{"formula": "SrMgLaIn", "sg": "F-43m", "case": "neutral lanthanum vacancy defect (v_La), 32-atom cell", "xc": "hybrid DFT (HSE06)", "near-Fermi-level density of states (DOS, window half-width ≈ 0.4 eV) [states/eV per atom]": 0.461}
{"formula": "Ti6Ru5Ir", "sg": "Immm", "xc": "r2SCAN+rVV10", "near-Fermi-level density of states (DOS, window half-width ≈ 0.4 eV) [states/eV per atom]": 0.421}
{"formula": "In2BiTe (001)", "sg": "Cmcm", "case": "15.3 Å film", "xc": "DFT (PBEsol)", "electron work function [eV]": 4.3}
{"formula": "Ag2ZnGeTe4", "sg": "I-42m", "case": "bromine at the tellurium position (Br_Te), 1 in 16", "xc": "DFT (r2SCAN)", "near-Fermi-level density of states (DOS, window half-width ≈ 0.4 eV) [states/eV per atom]": 0.275}
{"formula": "FeB-type HfSi (001)", "case": "10.4 Å film", "xc": "DFT (PBEsol)", "electron work function [eV]": 4.1}
{"formula": "Ca3MnCo2Ru3P6", "sg": "F222", "xc": "DFT (PBEsol)", "density ρ [g/cm^3]": 5.850, "mean nearest-neighbour (NN) spacing [Å]": 2.409, "lattice parameter a [Å]": 5.521, "cell parameter along the b axis [Å]": 9.711, "c lattice constant [Å]": 16.56, "Mn–neighbour distance averaged over the 4 closest atoms [Å]": 2.235}
{"formula": "Cs2SiH6", "sg": "Fm-3m", "case": "neutral silicon vacancy defect (v_Si), 36-atom cell, from the pure elements", "xc": "MACE-MPA-0 (machine-learned potential)", "remark": "doubtful", "formation enthalpy [eV]": 1.5}
{"formula": "CuBC4N4", "sg": "P-43m", "case": "bromine at the copper position (Br_Cu), 1 in 4", "xc": "BLYP", "remark": "doubtful: it includes the strain energy of another functional's geometry", "substitution energy E_sub [eV]": 3.2}
{"formula": "Yb3Cu4Si4", "sg": "C2/m", "xc": "r2SCAN+SOC", "near-Fermi-level density of states (DOS, window half-width ≈ 0.4 eV) [states/eV per atom]": 2.715}
{"formula": "ThRhSb", "sg": "F-43m", "case": "(110) surface, 11.7 Å film", "xc": "DFT (PBEsol)", "remark": "doubtful: the gap is so narrow that the bands may be crossed or inverted", "calculated E_g (direct) [eV]": 0.137}
{"formula": "H2MnAsO5", "sg": "C2/c", "case": "neutral oxygen vacancy defect (v_O) (next to 1 As and 1 Mn), 36-atom cell", "xc": "DFT-LDA", "remark": "not the ground state", "net spin magnetic moment per cell [μ_B]": 16, "largest atomic spin magnetic moment [μ_B]": 3.590}
{"formula": "In3Ga2As4Sb (11-20)", "sg": "R3m", "case": "8.5 Å film", "xc": "DFT (r2SCAN)", "surface energy [J/m²]": 0.5}
{"formula": "Pt2Mg3", "sg": "C2/m", "xc": "HSE12s+SOC", "near-Fermi-level density of states (DOS, window half-width ≈ 0.4 eV) [states/eV per atom]": 0.327}
{"formula": "HgZn2STe2", "sg": "Cm", "xc": "DFT (PBEsol)", "calculated electronic band gap [eV]": 0.0}
{"formula": "NaHS (11-20)", "sg": "R3m", "case": "15.5 Å film", "xc": "r2SCAN+D4", "electron affinity χ [eV]": 1.8}
{"formula": "Ca2InBi5", "sg": "I4/mmm", "case": "neutral indium self-interstitial (In_i), 32-atom cell, from the pure elements", "xc": "SevenNet-0 (machine-learned potential)", "formation enthalpy [eV]": 0.6}